DFT results

transition-state theory on r²SCAN+rVV10 predicts that an isolated nickel adatom on the (111) surface of iridium subjected to 1.5% tensile biaxial strain (remark: not checked against measurements; functionals disagree on its spin) has a rate per path of hopping in the easiest direction (25 °C) of 3.1e+07 s⁻¹, a rate per path of hopping in the easiest direction (100 °C) of 3.2e+08 s⁻¹, a rate per path of hopping in the easiest direction (250 °C) of 4.5e+09 s⁻¹ and a rate per path of hopping in the easiest direction (400 °C) of 1.9e+10 s⁻¹.
transition-state theory on PBEsol with r²SCAN+rVV10's prefactor predicts that a lone In ad-atom on W(110) (remark: the same calculation in r2SCAN+rVV10 missed its lab check on barriers) has a rate per path of hopping in the easiest direction (25 °C) of 5.5e+07 s⁻¹, a rate per path of hopping in the easiest direction (100 °C) of 4.7e+08 s⁻¹, a rate per path of hopping in the easiest direction (250 °C) of 5.3e+09 s⁻¹ and a rate per path of hopping in the easiest direction (400 °C) of 2e+10 s⁻¹.